compound, symmetry, case, method, result
Ir6TiZr, "Fm-3m, cubic", +1.6% uniaxial strain parallel to [001], HSE06, calculated E_gap 0.00 eV
Hg6BeTe7, "R3, rhombohedral", -, r2SCAN, C44 13.37 GPa; Voigt-Reuss-Hill Poisson ratio ν_VRH 0.334; polycrystalline longitudinal elastic wave velocity v_l 2.880 km/s; S-wave velocity of the polycrystalline material 1.437 km/s; Debye temperature from elastic constants 149.2 K
TaTi5Pt2, P-4m2, -, PBEsol, bulk modulus 185 GPa
Co4FeNi5, "P4/mmm, tetragonal", -, r2SCAN, lowest optical-branch frequency at the BZ center (negative for an imaginary mode) 88.56 cm⁻¹
AuFe, "R-3m, rhombohedral", -, PET-OMat-S (machine-learned potential), ΔE relative to P4/mmm 86.50 meV atom⁻¹
Sc2GeS4, C2/m, -, PBEsol, enthalpy of formation -1.46 eV/atom
Ru2SrGe2, "I4/mmm, tetragonal", -, LDA, volume 18.3 A^3/atom
Ag2CuIn2, C2/m, -, PBEsol, average of the 12 shortest interatomic distances from the Ag site 2.958 angstrom